{"formula": "α-quartz silica", "sg": "P3₂21", "case": "carbon–germanium defect pair (CSi–GeSi), charge +1, spin 1/2, about C1 symmetry, nucleus: Ge with 4 O at 1.71 to 1.82 Å, part of the defect, 4.14 Å from the atom with the most spin", "xc": "HSE", "remark": "the isotropic part lacks core polarization", "⁷³Ge isotropic HF parameter a [MHz]": 0.09, "anisotropic ⁷³Ge hyperfine coupling constant b (A∥ = a + 2b) [MHz]": -0.04}
{"formula": "pseudomorphic Os/Hf(0001)", "case": "1 monolayer", "xc": "r2SCAN+rVV10", "remark": "the slab's magnetism may be an artefact", "work function (WF) [eV]": 4.27, "minimum first-layer–substrate Hf distance [Å]": 2.57, "abs(μ_spin) per atom (Hirshfeld, top layer) [Bohr magnetons]": 0.04, "surface d-band center vs. E_F, top layer [eV]": -0.92}
{"formula": "the reaction CHC(O)CHO* → CHC(O)CO* + H* on Cu(111)", "xc": "RPBE//rev-vdW-DF2", "reaction barrier measured from the adsorbed reactant [eV]": 1.09}
{"formula": "Al segregant at the N-terminated Rh(111)/TiN(111) coincidence interface", "case": "one solute atom per 1.00 nm², matched at 16:13 surface cells, rotated by 13.9°, TiN strained by -0.4% and -0.4%", "xc": "r²SCAN", "remark": "not checked against measurements; an idealized interface, with no sites tried inside the TiN", "E_seg,min (from a bulk Rh substitutional site, negative if bound) [eV]": -0.26}
{"formula": "Li2CdPb", "sg": "F-43m", "case": "r2SCAN structure", "xc": "r2SCAN + Boltzmann transport with a constant mean free path", "remark": "this method missed its lab check; the lattice has imaginary phonons at 295 K in one or more functionals; the bands' parts of the mean Hall coefficient nearly cancel, so unequal scattering could change even its sign", "n_H(295 K) from the magnitude of the mean Hall coefficient [×10²² cm⁻³]": 0.455, "μ_H/λ at 295 K (mean free path λ in nm) [cm²/Vs]": 2.64}
{"formula": "ordered Hf₀.₅Zr₀.₅O₂", "sg": "Pc", "case": "substitutional aluminum on the hafnium site (AlHf), an ordered alloy, in its lowest form at each charge", "xc": "r²SCAN", "remark": "not checked against measurements", "lowest principal value of the elastic dipole tensor for q = -1, E_F = E_VBM (positive = expansive) [eV]": -6.6, "intermediate principal value of the force dipole tensor (elastic dipole, positive for dilation of the crystal) in the -1 charge state, E_F at the valence band top [eV]": -5.5, "P_1 in the -1 charge state for E_F = E_v (elastic dipole principal values ordered P_1 ≥ P_2 ≥ P_3, positive for dilatation of the crystal) [eV]": 3.3}
{"formula": "reaction Ir(acac)(CO)2* + O* → Ir(acac)(CO)* + CO2* on Ir(211)", "case": "acac: acetylacetonate", "xc": "harmonic transition-state theory on optB88-vdW//rev-vdW-DF2", "remark": "the same calculation in rev-vdW-DF2 missed its lab check on barriers; only an estimate, as no saddle converged", "200 °C forward rate constant per site at unit coverages, log10(k/s⁻¹)": -7.1, "300 °C forward rate constant per site at unit coverages, log10(k/s⁻¹)": -3.7, "400 °C forward rate constant per site at unit coverages, log10(k/s⁻¹)": -1.3, "log10 of the backward rate constant in site⁻¹ s⁻¹ at 300 °C and unit coverages": 3.3}
{"formula": "an isolated pair of neutral Ir atoms", "case": "lowest electronic state found, relative to the separate atoms", "xc": "scalar-relativistic CCSD(T)", "remark": "not checked against measurements", "potential energy of interaction with the atoms 0.45 Å apart [eV]": 7772.6, "potential energy of interaction with the atoms 0.5 Å apart [eV]": 5429.9, "potential energy of interaction with the atoms 1 Å apart [eV]": 309.2}
{"formula": "cubic diamond (carbon)", "case": "nitrogen interstitial (Nᵢ), charge 0, spin 1/2, about C2v symmetry, nucleus: C with 1 N at 1.38 Å and 3 C at 1.49 to 1.60 Å, 2.17 Å from the atom with the most spin, mean of 2 alike", "xc": "HSE", "smallest-magnitude principal value of the ¹³C hyperfine tensor [MHz]": 53.2, "¹³C hyperfine principal value A_2 (intermediate in magnitude) [MHz]": 54.6, "¹³C hyperfine tensor eigenvalue with the largest absolute value [MHz]": 69.4, "core polarisation term of the ¹³C isotropic HFCC [MHz]": -3.48}
{"formula": "Zn at the coincidence interface of Ru(0001) with β-Si3N4(0001)", "case": "one solute atom per 1.58 nm², matched at 25:3 surface cells, rotated by 30°, Si3N4 strained by 2.6% and 2.6%", "xc": "r²SCAN", "remark": "not checked against measurements; an idealized interface, with no sites tried inside the Si3N4; includes a transfer of charge that parted faces wouldn't have", "E_seg,FS (solute, bulk Ru substitutional site to Si₃N₄ fracture surface, negative if bound) [eV]": -0.70}
{"formula": "beta-silicon nitride", "sg": "P6₃/m", "case": "substitutional magnesium on the silicon site (MgSi), in its lowest form at each charge", "xc": "r²SCAN", "remark": "the supercell may bias an open shell's anisotropy; not checked against measurements", "algebraically smallest eigenvalue of P_ij, the elastic dipole tensor, in the 0 charge state (positive if the crystal expands) [eV]": 12.1, "middle principal value of the elastic dipole tensor P_ij at q = 0 (positive = expands the crystal) [eV]": 14.4, "highest principal component of the elastic dipole tensor, P_max (charge state 0, positive for expansion of the host) [eV]": 20.0}
{"formula": "copper phosphide Cu₂P₇", "sg": "C2/m", "xc": "r2SCAN+rVV10//rev-vdW-DF2", "remark": "not checked against measurements", "E_form (from solid Cu and black phosphorus) [eV per atom]": -0.15}
{"formula": "amorphous indium-gallium oxide (1:1 In:Ga)", "case": "In atom (neighbours O at 2.07, 2.13, 2.13 and 2.18 Å; nearest metal Ga at 2.95 Å; 1.92 Å from the defect) at an O vacancy (charge +1; the missing O was bonded to 2 In and 1 Ga; nearest metals Ga at 1.7 Å, In at 1.9 Å, In at 2.7 Å, Ga at 3.1 Å and Ga at 3.2 Å)", "xc": "r²SCAN", "remark": "a learned potential made the glass; this form is never the stable one in HSE06", "s-orbital spin population in the atom's PAW sphere [electrons]": 0.044, "spin-up minus spin-down p occupancy of the atom's PAW sphere [electrons]": 0.047, "on-site d spin population (PAW sphere) [electrons]": 0.014}
{"formula": "fcc lithium", "xc": "r²SCAN", "remark": "not checked against measurements", "Li s-state weight in the summed PDOS at E_F [%]": 64, "Li-p fraction of the projected DOS at the Fermi energy [%]": 36}
{"formula": "C diffusion along the coincidence interface of Rh(111) with Al-terminated α-Al2O3(0001)", "case": "matched at 3:1 surface cells, rotated by 30°, Al2O3 strained by -2.2% and -2.2%", "xc": "RPBE", "remark": "the same calculation in r2SCAN missed its lab check; an idealized interface; the cell's two interfaces act on each other across the thin layer", "diffusion barrier of interstitial C along [1̄01] [eV]": 1.22, "diffusion barrier of interstitial C along [12̄1] [eV]": 1.22}
{"formula": "Co(tmeda)Cl adsorbed on Co/Si-terminated CoSi(100) precovered with 15.4 Si per nm²", "case": "1.56 nm² cell, tmeda: tetramethylethylenediamine", "xc": "r2SCAN+rVV10//rev-vdW-DF2", "remark": "the same calculation in rev-vdW-DF2 missed its lab check on clean surfaces; the surface itself rearranges; an adsorbed state may be short-lived; the layer is metastable; the slab's lower magnetic state isn't used", "ΔE_form, energy zero set by solid Co and CH₄, NH₃, HCl and H₂ gases [eV]": 4.03}
{"formula": "amorphous Ga₂O₃ (a-Ga₂O₃)", "case": "O atom (neighbours Ga at 1.84 Å (which has 4 O), Ga at 1.84 Å (4 O), Ga at 2.00 Å (5 O)), defect-free, quenched sample 4", "xc": "LAK ΔSCF on r2SCAN geometries", "remark": "not checked against measurements; a learned potential made the glass", "O 1s chemical shift in binding energy, referenced to the average of all O sites in the defect-free film [eV]": 0.13}
{"formula": "non-crystalline In–Ga–Zn oxide with [In]:[Ga]:[Zn] = 2:1:1", "case": "O atom (bonded to 2 In and 2 Zn; to 1 In and 3 Zn without the defect; 3.72 Å from the defect) at an O vacancy holding one H (charge +1; as H on metal; the missing O was bonded to 1 In, 1 Ga and 1 Zn; nearest metals Zn at 1.7 Å, In at 2.1 Å, Ga at 2.5 Å, Ga at 3.0 Å and Zn at 3.6 Å)", "xc": "LAK on r2SCAN geometries", "remark": "such values missed their lab check; a learned potential made the glass; includes a lasting rearrangement of the glass", "¹⁷O C_Q [MHz]": 1.34}
{"formula": "CF2O adsorbed on W(110)", "xc": "rev-vdW-DF2", "remark": "some starts fell apart, so it may be short-lived", "ΔZPE_ads [eV]": -0.05, "total net Bader charge summed over the adsorbate atoms [e]": -1.25, "adsorbate-induced work function change, one adsorbate per 1.14 nm² [eV]": 0.25, "harmonic ν_max of the adsorbate [1/cm]": 953}
{"formula": "gas-phase ion-pair formation e⁻ + SnMe2Et → SnMe2⁻ + C2H5⁺ + e⁻", "xc": "B2GP-PLYP-D3(BJ)//ωB97X-D3(BJ)", "remark": "not checked against measurements", "thermochemical threshold E_th(0 K) [eV]": 8.80}
{"formula": "4H-SiC (P63mc) with As on 2.08% of the C sites (1.0×10²¹ cm⁻³)", "case": "periodic array of neutral dopants, site beside 4 Si (hexagonal), at the undoped r2SCAN lattice, site symmetry 3m, no spin-orbit coupling", "xc": "TASK on r2SCAN geometries", "remark": "the same calculation in HSE06 missed its lab check; another form is close in energy, and other methods may prefer it", "Drude effective mass in the c direction of the dopant-free host with the same number of electrons in rigid bands [m_e]": 0.554, "conductivity effective mass perpendicular to c (pristine host, rigid-band model, same electron density) [m_e]": 0.371}
{"formula": "gaseous Sc(SH)2", "case": "name: bis(sulfanyl)scandium", "xc": "binary-encounter-Bethe (BEB) theory on Hartree-Fock orbitals with an ωB97M-V threshold", "remark": "not checked against measurements; Hartree-Fock's electronic state may differ from DFT's", "total EI cross section (50 eV) [Å²]": 12.3, "total EI cross section (70 eV) [Å²]": 12.3, "total EI cross section (100 eV) [Å²]": 11.5, "total EI cross section (200 eV) [Å²]": 8.61, "total EI cross section (500 eV) [Å²]": 4.86, "total EI cross section (1000 eV) [Å²]": 2.90}
{"formula": "gas-phase reaction TiH3 → TiH2 + H", "xc": "a collision-limit estimate on ωB97M(2)//PBE0-D3(BJ)", "remark": "not checked against measurements", "log₁₀ of the upper-bound high-pressure-limit rate coefficient in s⁻¹ at 200 °C": -11.3, "log₁₀ of the upper-bound high-pressure-limit rate coefficient in s⁻¹ at 300 °C": -6.4, "log₁₀ of the upper-bound high-pressure-limit rate coefficient in s⁻¹ at 400 °C": -3.1}
{"formula": "N_O defect in a-Ga-Zn-O (Ga/Zn = 2/1)", "case": "at an O site originally bonded to Ga at 1.85 Å, Ga at 1.90 Å, Ga at 1.90 Å", "xc": "HSE", "remark": "a learned potential made the glass; not checked against measurements, and a related check on crystals missed; the RPA puts such levels lower in energy; one site in one model", "(-/+) CTL below the CBM [eV]": 1.54}
{"formula": "Sb occupying a single Al vacancy 2.7 Å below the γ-TiAl(110) surface with Al termination", "case": "indices of the four-atom cell", "xc": "BEEF-vdW on rescaled rev-vdW-DF2 geometries", "remark": "the same calculation in rev-vdW-DF2 missed its lab check on pure metals", "E_subst for Sb replacing Al, with μ(Sb) = E(SbH₃, gas) − (3/2)E(H₂, gas) and μ(Al) = E(solid Al) per atom [eV]": -0.91, "impurity segregation energy, E(this site) − E(same site type 5.5 Å deep) [eV]": 0.02}
{"formula": "decomposition of adsorbed cyclo[CH(SiCl)CHCHCHCH] to adsorbed cyclo[CH(Si)CHCHCHCH] and adsorbed Cl on Si-terminated PtSi(011) (cell axes b < a < c)", "xc": "RPBE//rev-vdW-DF2", "remark": "only an estimate, as no saddle converged", "reaction barrier measured from the adsorbed reactant [eV]": 0.49}
{"formula": "an adlayer of acac on Mo(321)", "case": "1.11 nm² cell, acac: acetylacetonate", "xc": "rev-vdW-DF2", "remark": "a forced packing, past saturation", "work function at an adsorbate density of 4.5 nm⁻² [eV]": 2.99, "q_Bader per adsorbate (average, 4.5 nm⁻²) [e]": -1.04}
{"formula": "Si", "sg": "Fd-3m", "case": "interstitial Zn at the 90° Shockley partial, Burgers vector 1/6⟨112⟩, line along ⟨110⟩, glide plane (111), core structure: glide set, with the double-period reconstruction, one defect per 15.4 Å of line", "xc": "r²SCAN", "shortest interatomic distance to Zn at the core in charge state 0 [Å]": 2.61, "Löwdin charge on Zn at the dislocation core in charge state 0 [e]": 0.92, "core-centre distance of the minimum-energy site, charge 0 [Å]": 1.8, "excess Voronoi volume, in the undecorated dislocation core, of the lowest-energy site for defect charge 0 [%]": 3.4}
{"formula": "gas-phase oxidative addition Ir(EtCp) + H2O → IrH(EtCp)(OH)", "xc": "ωB97X-D3(BJ)", "Ir Hirshfeld charge (product) [e]": 0.15}
{"formula": "3-layer stack of H-MoTe2 in AbA CaC AcA stacking", "case": "sites lettered from the bottom, anions in capitals", "xc": "r2SCAN+rVV10", "remark": "not checked against measurements", "areal binding energy per interlayer interface [meV/Å²]": 21.95, "electrostatic potential difference (vacuum above minus vacuum below) [mV]": 51.9, "2D polarization P_z (+z upward, normal to the layers) [pC/m]": 0.460}
{"formula": "Al(acac)(CH₃)* → Al(CH₃)* + acac* on the Al/Sc-terminated Al₃Sc(111) surface", "case": "acac: acetylacetonate", "xc": "rev-vdW-DF2", "remark": "this method missed its lab check; DFT didn't follow the whole path", "reaction barrier measured from the adsorbed reactant [eV]": 0.47}
{"formula": "hexagonal Nb₅Ge₃", "case": "r2SCAN structure", "xc": "HSE", "(ρ₀λ)_a, constant mean free path [×10⁻¹⁶ Ω m²]": 36.7, "c-axis ρ₀λ figure of merit in the constant-mean-free-path approximation [×10⁻¹⁶ Ω m²]": 20.7, "ρ×λ figure of merit (constant mean free path, from the isotropic average of the conductivity tensor) [×10⁻¹⁶ Ω m²]": 29.2}